Computed values

ordered In0.25Ga0.75Te0.5Se0.5 (space group #160), biaxial ε∥ = -1%, (0001) plane by HSE06+D3(BJ) (remark: without LO-TO splitting) → top zone-centre optical mode 304 cm-1
Mg2Se3Te3Zn4 (space group #156) by DFT (r2SCAN) → conduction-band effective mass 0.16 m_e
S3Se3TiZr2 (space group #156) by GW (G0W0@r²SCAN) → calculated E_gap 1.05 eV
ordered CdS0.4Te0.6 (space group #119) by MACE-MPA-0 (machine-learned potential) → bulk modulus B 40 GPa
Ta3Si (space group Pm-3m) by AM05 → formation energy -0.20 eV/atom [expt.: Ta3Si (P42/n): formation enthalpy = -36.9 kcal/mol (298 K)]
V4S3O3 (space group C2) by PET-OMat-S (machine-learned potential) → average volume per atom 15.5 Å³ per atom
Cd2Ni3W (space group #123) by SevenNet-0 (machine-learned potential) → c44 51.36 GPa, Voigt-Reuss-Hill Poisson ratio ν_VRH 0.371, longitudinal sound speed in the polycrystalline material 4.166 km s⁻¹, transverse sound velocity vt of the polycrystalline aggregate 1.887 km s⁻¹, Debye temperature from elastic constants 259.5 K
AlIn2PSb2 (space group #119) by DFT (LDA) (remark: doubtful: it includes the strain energy of another functional's geometry) → formation energy -0.12 eV/atom
MgLaCo2P2 (space group P-3m1) by BEEF-vdW → average DOS within approximately ±0.2 eV of the Fermi level 0.681 states/eV per atom
AgO6P3 (space group #10) by hybrid DFT (HSE06) → formation energy -0.97 eV/atom
CaLi2O4Ti (space group #121) by PBEsol+D3(BJ) → lowest q = 0 optical phonon frequency ν_opt (minus sign if imaginary) 218.8 cm-1, direction-averaged optical dielectric constant 3.894, mean long-wavelength refractive index 1.973, linear birefringence (e-ray index minus o-ray index) -0.003
SiGe (space group P21) by N12-SX → calculated E_gap 1.41 eV [expt.: Si0.5Ge0.5 (alloy, amorphous): optical gap = 1.43 eV (film, hydrogenated a-Si,Ge:H, about 50 at.% Ge, magnetron sputtered, Tauc plot)]